DFT results

Q: What does DFT-r2SCAN give for AuSnSb (space group No. 5)?
A: The electronic density of states near the Fermi level (within about 0.2 eV) is 0.060 states/eV per atom.

Task: estimate the MS2 result for Ta3Os (space group No. 223) (under uniaxial strain of +1.5% in the [110] direction, other dimensions fixed).
Answer: electronic density of states near the Fermi level (within about 0.2 eV) 0.593 states/eV per atom

Q: What does AM05 give for La2RhAl4Ge2 (space group I4/mmm)?
A: The electronic density of states near the Fermi level (within about 0.2 eV) is 0.472 states/eV per atom.

Q: What does DFT (LDA) give for Mg2Al (space group No. 11)?
A: The electronic density of states near the Fermi level (within about 0.2 eV) is 0.448 states/eV per atom.

Task: estimate the SCAN result for B11 TiAu (space group No. 129) (under uniaxial strain of -1.6% in the [001] direction).
Answer: electronic density of states near the Fermi level (within about 0.2 eV) 0.520 states/eV per atom, average Fermi velocity 4.075 10⁵ m/s, strain energy per atom 1.501 meV per atom and applied uniaxial stress (σ > 0 for tension) -2.145 GPa

Q: What does DFT-PBEsol give for Co4Ag3 (space group R-3m)?
A: The electronic density of states near the Fermi level (within about 0.2 eV) is 0.627 states/eV per atom, the spin polarization near the Fermi level is -51.82 % and the largest single-site spin moment (m_max) is 1.738 Bohr magnetons.

Task: estimate the DFT-PBEsol result for Co4Cu5Ni (space group No. 10) (in the Co4Pt5Ni lattice).
Answer: electronic density of states near the Fermi level (within about 0.2 eV) 1.260 states/eV per atom, spin polarization near the Fermi level -72.39 % and largest single-site spin moment (m_max) 1.790 Bohr magnetons

Task: estimate the DFT-r2SCAN result for Nb3MnFe2 (space group P4/mmm).
Answer: electronic density of states near the Fermi level (within about 0.2 eV) 0.622 states/eV per atom, spin polarization near the Fermi level 38.94 % and largest single-site spin moment (m_max) 1.809 Bohr magnetons

Q: What does HISS give for 2H-NbSe2 (under uniaxial strain of +4.5% in the [1-100] direction, other dimensions fixed)?
A: The electronic density of states near the Fermi level (within about 0.2 eV) is 0.798 states/eV per atom.

Task: estimate the vdW-DF-cx result for Mg3Pd4Pb2 (space group No. 164).
Answer: electronic density of states near the Fermi level (within about 0.2 eV) 0.305 states/eV per atom

Q: What does DFT-PBEsol give for CoNiGe2Si2 (space group No. 160) ((0001)-plane biaxial strain: +3%)?
A: The electronic density of states near the Fermi level (within about 0.2 eV) is 0.276 states/eV per atom, the strain energy per atom is 19.76 meV per atom and the average in-plane normal stress (+ tensile, − compressive) is 7.485 GPa.

Q: What does DFT-PBEsol give for La6FeBi2 (space group No. 189)?
A: The electronic density of states near the Fermi level (within about 0.2 eV) is 1.421 states/eV per atom, the spin polarization near the Fermi level is -7.72 % and the largest single-site spin moment (m_max) is 0.827 Bohr magnetons.

Q: What does DFT-PBEsol give for AlBPSb (space group No. 6) ((001)-plane biaxial strain: -2%) (remark: doubtful: the k-mesh, or the interpolation on it, may be too coarse)?
A: The electronic density of states near the Fermi level (within about 0.2 eV) is 0.203 states/eV per atom.

Task: estimate the MS-B86bl result for Hf5Pt3 (space group No. 115).
Answer: electronic density of states near the Fermi level (within about 0.2 eV) 0.680 states/eV per atom

Task: estimate the DFT-PBEsol result for SrNi2In2 (space group No. 12).
Answer: electronic density of states near the Fermi level (within about 0.2 eV) 0.653 states/eV per atom, G_Hill 28.93 GPa, aggregate Young's modulus Y (VRH) 75.47 GPa, Poisson's ratio (Hill) 0.304, speed of sound (longitudinal, polycrystalline) 3.844 km/s and S-wave velocity of the polycrystalline material 2.039 km/s

Q: What does vdW-DF give for RhNi3Cu4 (space group No. 139)?
A: The electronic density of states near the Fermi level (within about 0.2 eV) is 1.456 states/eV per atom, the spin polarization near the Fermi level is -42.90 % and the largest single-site spin moment (m_max) is 0.389 Bohr magnetons.